Computed values

Within r2SCAN, Be-substituted polar orthorhombic ZrO2 with Be on 3.12% of cation sites and 1.56% of the O sites vacant to compensate it (-2% biaxial strain relative to the polar phase's (001) plane, lowest-energy orientation for this phase, one Zr31BeO63 SQS cell) (remark: not checked against measurements) is found to have a pseudocubic short-axis length of 4.987 Å, an intermediate pseudocubic lattice constant of 5.180 Å and a largest of the three pseudocubic cell lengths of 5.282 Å.
A silicon atom occupying an arsenic lattice site neighboring a selenium atom occupying an arsenic lattice site in cubic gallium(III) arsenide (charge 0, Cs symmetry, local vibrational mode: the highest of 3) was studied in RPBE at r2SCAN's lattice, where its harmonic frequency calculated in the 64-atom host supercell with one k-point equals 401 cm-1.
the gas-phase dissociative ionization e⁻ + SnMe3(OMe) → SnMe3 + OCH3⁺ (rearranged) + 2 e⁻ was studied in CCSD(T)//ωB97X-D3(BJ) (remark: not checked against measurements), where its minimum energy thermochemically required for the reaction at 0 K equals 10.77 eV.
Within RPBE//rev-vdW-DF2, the reaction TiCpCl3* → TiCpCl2* + Cl* on Al-terminated γ-TiAl(110) precovered with 5.8 C2H5 per nm² (supercell area of 1.37 nm²) (remark: the surface itself rearranges; the layer rearranges into a higher form than its reference, and a lower one may exist; may include a further rebuilding of the surface; a lower path, on which other bonds change too, may exist) is found to have an energy of the activated complex relative to the reactant in the gas phase of 2.45 eV.
A rhodium atom occupying a boron lattice site in BN (boron nitride) (F-43m) was studied in DD-RSH-CAM, where its zero-phonon line for hole capture in charge state -1 equals 3.66 eV, its lattice reorganization energy λ (h⁺ capture, initial q = -1) equals 0.39 eV, its average phonon energy ⟨ħω⟩ for hole trapping at a defect of charge -1 equals 155 meV, its HR factor S, lower limit (h⁺ capture, charge state -1) equals 2.5, its crossing-point barrier for nonradiative multiphonon hole capture by the center in charge state -1 equals 6.80 eV and its free-to-bound emission peak (radiative hole capture, initial q = -1) equals 3.27 eV.
an adsorbed Mo monomer on clean WO3(001) (monoclinic phase) (adsorbed without reacting with the surface) was studied in HSE06+D3(BJ)//r2SCAN+rVV10 (remark: the same calculation in r2SCAN+rVV10 missed its lab check; an atom lies within the surface; rests on an intact structure that is metastable against reacting with the surface), where its binding energy relative to the free atom (positive = bound) equals 3.83 eV.
Within HSE06, an oxygen atom occupying a phosphorus lattice site neighboring a cadmium atom occupying a gallium lattice site in zinc-blende gallium(III) phosphide (F-43m) (charge -1, spin 1/2, about C3v symmetry, nucleus: P with 4 Ga at 2.36 to 2.40 Å, 2.4 Å from the atom with the most spin, mean of 6 alike) (remark: this charge is never the stable one; probably depends on the cell's size; the isotropic part lacks core polarization) is found to have an isotropic hfcc a(³¹P) of 55.8 MHz and an axial hyperfine parameter b of phosphorus-31 (with A∥ = a + 2b) of 4.61 MHz.
Within r2SCAN ΔSCF, a Ga atom (neighbours O at 1.81, 1.86, 1.89 and 1.89 Å; nearest metal Zn at 3.06 Å) in amorphous In-Ga-Zn oxide (In:Ga:Zn = 2:1:3) (defect-free, quenched sample 6) (remark: not checked against measurements; a learned potential made the glass) is found to have a core-electron binding energy shift ΔCEBE of Ga 2p from the Ga mean in the defect-free film of 0.33 eV.
I transfer to the surface (MoI4* → MoI3* + I*) on the Si-terminated (112) slab of tetragonal MoSi2 with a preadsorbed H layer of 7.3 atoms nm⁻² (supercell area of 1.24 nm²) was studied in harmonic transition-state theory on rev-vdW-DF2 (remark: this method missed its lab check on clean surfaces' barriers; the surface itself rearranges; the layer rearranges into a higher form than its reference, and a lower one may exist; may be too fast, as any rise to the separated fragments isn't counted), where its log10 of the reactive uptake coefficient at 300 °C, excluding site blocking by the layer equals 0.0.
Within r2SCAN+rVV10, the surface obtained by adsorbing 12.0 HBr per nm² on bare a-InGaZnO4 (1.16 nm² supercell) (remark: a rebuilt layer, which a real surface needn't reach; one patch of a glass that a learned potential made) is found to have a mean Bader charge before the modification, lifted surface In bonded to 3 Br of the added atoms of 1.84 e, a mean Bader charge after the modification, lifted surface In bonded to 3 Br of the added atoms of 1.67 e, a mean interatomic distance r(In–O) in the unmodified structure for back bonds that remain intact when surface In binds 3 added Br and is lifted of 2.291 Å and a mean intact In–O back-bond length after modification for a raised surface In atom bound to 3 added Br of 2.258 Å.
the gas-phase abstraction by NH2 from Co(acetylacetonate)2, giving Co(CH3C(O)CHC(CH2)O)(acetylacetonate) + NH3 (acac: acetylacetonate) was studied in ωB97X-D3(BJ), where its first product's Hirshfeld charge on cobalt equals 0.42 e, its interatomic distance R(N-H) of the newly created bond in the second product equals 1.01 Å, its N–H Mayer bond order in the second product (new bond) equals 1.00 and its Hirshfeld charge on N in the second product equals -0.33 e.
An O atom (bonded to 1 In and 4 Zn; 3.18 Å from the defect) at an O vacancy (charge +2; the missing O was bonded to 2 In and 2 Zn; nearest metals In at 2.2 Å, Zn at 2.2 Å, In at 2.3 Å, Zn at 2.8 Å and Zn at 3.4 Å) in amorphous In-Zn oxide (In:Zn = 1:2) was studied in HSE06 on r2SCAN geometries (remark: such values missed their lab check; a learned potential made the glass), where its ¹⁷O quadrupolar coupling constant C_Q equals -1.78 MHz.